Computed values

formula & symmetry & system & method & remark & result & measured \\
\hline
5-layer stack of MoS2 in AbA BcB CaC AbA BaB stacking & - & bottom-up stacking notation, uppercase anions & DFT-LDA & not checked against measurements; the LDA lacks long-range dispersion & per-interface interlayer cohesive energy 12.67 meV Å⁻² & - \\
amorphous mixed oxide of indium, gallium and zinc in the atomic proportions 1:1:4 & - & Zn atom (bonded to 4 O; 3.80 Å from the defect) at an O vacancy holding one H (charge -1; as H on metal; the missing O was bonded to 1 Ga and 3 Zn; nearest metals Ga at 1.7 Å, Zn at 2.0 Å, Zn at 2.5 Å, Zn at 2.6 Å and Zn at 3.3 Å) & r2SCAN meta-GGA & such values missed their lab check; a learned potential made the glass; it may ionize in a larger cell; metals trap two of the electrons, and in HSE06 such forms are almost never as stable as charge +1; includes a lasting rearrangement of the glass & ⁶⁷Zn NQCC (C_Q) 18.2 MHz; η_Q 0.64 & - \\
IrO2 & P42/mnm, #136 & - & r2SCAN meta-GGA & - & ΔE_f -0.95 eV/atom & formation enthalpy -58 kcal/mol (298 K) \\
sulfur substituted for titanium at the (131) twin boundary in C54-structured TiSi2 & - & A = 0.73 nm² per solute, unit cell set with c > b > a & RPBE & not checked against measurements; the solute relaxes over 1 Å off that site & energy change on moving the solute from a substitutional site in bulk TiSi2 to the most stable segregation site -0.80 eV & - \\
zinc-blende InP & F-43m & La on In's site, neutral, 1e20 defects/cm³ & r²SCAN + T-matrix and Boltzmann transport & this method missed its lab check & average phonon-defect scattering rate at 0.5 THz due to the mass difference only 0.0024 ns⁻¹; average phonon-defect scattering rate at 1 THz due to the mass difference only 0.060 ns⁻¹; average phonon-defect scattering rate at 1.5 THz due to the mass difference only 0.92 ns⁻¹; average phonon-defect scattering rate at 2 THz due to the mass difference only 4.9 ns⁻¹; average phonon-defect scattering rate at 3 THz due to the mass difference only 3.2 ns⁻¹ & - \\
a-SiO2 with a surface OH coverage of 4.1 per nm² & - & inhibitor layer of 1,2,4-triazole (bound by triazole + OH* → C2H2N3* + H2O), supercell area of 1.45 nm² & r²SCAN+rVV10 & this method missed its lab check on layers' densities and losses; one patch of a glass that a learned potential made; the slab has a lower form; this layer may not form & incremental reaction energy per molecule from 0 to 0.7 molecules per nm² 0.08 eV; incremental reaction energy per molecule from 0.7 to 1.4 molecules per nm² 0.65 eV; incremental reaction energy per molecule from 1.4 to 2.1 molecules per nm² 0.34 eV; incremental reaction energy per molecule from 2.1 to 2.8 molecules per nm² 0.67 eV & - \\
N_O in amorphous In-Ga-Zn-O (In:Ga:Zn = 1:2:1) & - & relative to half a molecule each of N2 and O2, electron chemical potential at the CBM, O site with original nearest neighbours Zn at 1.87, 1.91 Å and In at 1.99 Å & DD-PBE0 & a learned potential made the glass; not checked against measurements, and a related check on crystals missed; one site in one model; includes a lasting rearrangement of the glass & ΔE_f (charge +1) 5.77 eV & - \\
pristine Ir(111) & - & C atom (bonded to 3 C, and to Ir of the surface) of intact adsorbed (1,3-cyclohexadiene)(methylcyclopentadienyl)iridium, at a coverage of 0.98/nm² & r²SCAN ΔSCF on r²SCAN+rVV10 geometries & its lab check passed, but had no case like this; partly dissociated, with a bond stretched by over 18% & C 1s BE (vs. E_F, one-point calibration to experiment) 284.52 eV & - \\
a free-standing (100) film of 7 cation layers cut from polar orthorhombic (Pmn21) HfO2 & - & indexed on a 3.4 × 5.1 × 3.8 Å cell, bare & HSE06 on r²SCAN+rVV10 geometries & not checked against measurements; it may have no barrier to the lower form; only metastable & E_surf (mean of both faces) 1.84 J m⁻²; energy difference E − E_m (m: bulk monoclinic P21/c phase) 773.4 meV per cation; size of the vacuum-level shift from one face to the other 0.00 eV & - \\
the gas-phase dissociative electron attachment e⁻ + W(NtBu)(NMe2)2 → W(NtBu)(NMe2)⁻ + NMe2 & - & - & r²SCAN-D4//ωB97X-D3(BJ) & not checked against measurements; a ground state's spin is unsure & 0 K thermochemical limit for the reaction 3.05 eV & - \\
isolated system of one neutral oxygen atom and one neutral xenon atom & - & lowest state found, E(AB) − E(A) − E(B) & scalar-relativistic ωB97M-V & not checked against measurements & potential energy of interaction with the atoms 1.8 Å apart 0.578 eV; potential energy of interaction with the atoms 2 Å apart 0.508 eV; potential energy of interaction with the atoms 2.2 Å apart 0.666 eV; potential energy of interaction with the atoms 2.4 Å apart 0.295 eV; potential energy of interaction with the atoms 2.6 Å apart 0.112 eV; potential energy of interaction with the atoms 2.8 Å apart 0.025 eV & - \\
PO(a) → O(a) + P(a) dissociation step on the Al-terminated Al3Ta(110) facet & - & - & optB88-vdW//rev-vdW-DF2 & not checked against measurements & reaction energy relative to isolated adsorbed species, without coadsorbate interactions -1.56 eV & - \\